First-principles data

Calculations on a Ga atom (bonded to 4 O; 3.62 Å from the defect) at an O vacancy (charge +2; the missing O was bonded to 3 In and 1 Ga; nearest metals In at 2.0 Å, Ga at 2.2 Å, In at 2.4 Å, In at 2.8 Å and Zn at 3.5 Å) in low-density amorphous InGaZnO$_{4}$ (4.75 g/cm³) with r2SCAN (remark: not checked against measurements; a learned potential made the glass; without the cell's charged background, about 0.2 eV higher per unit of positive charge; with the core hole its sign may differ) yield an initial-state Ga 1s core-level binding energy shift relative to the Ga average in the defect-free film of -0.57 eV and a Ga 1s binding energy shift in the initial-state approximation, relative to the same atom without the defect of 0.12 eV.